Calculated properties

Bi2In2Se5 (#156), element: Se
functional: r2SCAN+rVV10
surface selenium vacancy formation energy: 1.05 eV

orthorhombic MgSiN2
functional: r2SCAN
density: 3.15 g/cm³
E_compound − E_competing phases: -215 meV atom⁻¹
atomisation energy per atom: 5.36 eV per atom
experiment: density 3.12 g/cm³ (X-ray density, X-ray powder diffraction)

Ba4In6O13 (#45)
functional: a search for surface states (r2SCAN)
remark: may differ on a face or cut of like energy
calculated band gap of the surface at the semilocal level: 0.98 eV

Ta3In (#223), slab: large
functional: r2SCAN
r²SCAN ΔE_ads(H): -1.14 eV

Nb10C7 (#12)
functional: LDA
density: 7.91 g/cm³
E_compound − E_competing phases: 43 meV atom⁻¹
electronic density of states at the Fermi level N(EF): 0.36 per eV per atom

Ca16CoSi7O32 (#1)
functional: r2SCAN
remark: the magnetic order is undecided
maximum magnetic moment on an individual atom: 2.89 μ_B
magnetic polarization J: 0.08 T
E(lowest non-FM order) − E(FM): 0.0 meV per magnetic atom

Ba3Al2Ge3 (#63)
functional: PBEsol
volume: 27.6 Å^3/atom

Mn3Pd5Sn2(0001) surface (#166)
functional: r2SCAN
workfunction: 3.89 eV

Ag2GeTe2S (Cmc21)
functional: HSE06
calculated energy gap: 0.68 eV

CuCd3Zn12Se16 (#217)
functional: r2SCAN
ΔHf: -0.77 eV per atom

Sc4As3Te (Cmmm), (010) surface
functional: RPBE
ΔE_N (RPBE): 0.76 eV

SbAs3Se6 (P21/m), neutral As vacancy, As-rich
functional: r2SCAN+rVV10
defect formation energy: 1.28 eV

La2Y3Ru2 (#15)
functional: HSE06
volume: 27.7 Å^3/atom

BiTaO4 (#2), Cl(i)
functional: r2SCAN, against HSE06's band edges
donor ionization energy: 2.94 eV
acceptor level above the VBM: 1.24 eV
distance of the deepest charge transition level from the closer band edge: 1.24 eV

LuBi(BO3)2 (#148)
functional: r2SCAN+rVV10
volume: 12.0 Å^3/atom

YAl3N4 (#8)
functional: r2SCAN
density: 3.84 g/cm³
E_compound − E_competing phases: 279 meV atom⁻¹
atomisation energy per atom: 5.70 eV per atom